DFT results

[r2SCAN meta-GGA] H-type La2Si2O7 (space group P-1), (010) surface, ending in half a plane of O over O, from the bulk band edges: electron affinity = 2.18 eV
[r2SCAN+rVV10] Au2Sb3Xe2F19(010) surface (space group P-1, triclinic), outermost layer a half layer of F, subsurface Xe, from the bulk band edges: electron affinity = 7.02 eV
[r2SCAN meta-GGA] tetragonal scheelite BiVO4(112) surface (space group I41/a, tetragonal), outermost layer O, subsurface O, from the bulk band edges: electron affinity = 4.72 eV
[r2SCAN meta-GGA] CuTaO3 (space group C2/m), (001) surface, ending in half a plane of Cu over O, from the bulk band edges: electron affinity = 3.69 eV
[HSE06 hybrid DFT] CdGeN2(001) surface (space group I-42d, tetragonal), outermost layer a half layer of N, subsurface CdGe, from the bulk band edges: electron affinity = 5.41 eV
[HSE06 hybrid DFT] CaTa2O6(10-1) surface (space group C2/m, monoclinic), outermost layer O, subsurface O and TaO, from the bulk band edges: electron affinity = 2.41 eV
[HSE06 hybrid DFT] Ba2SrMoO6 (space group C2/m), (11-1) surface, ending in O over 2 Ba, from the bulk band edges: electron affinity = 1.42 eV
[r2SCAN+U] NaLaNiWO6(100) surface (space group P21/m, monoclinic), outermost layer 2 O, subsurface O and Na, from the bulk band edges: electron affinity = 2.79 eV